Calculated properties

* Li4HfPtO6 in No. 5: r2SCAN E_f -2.2 eV/atom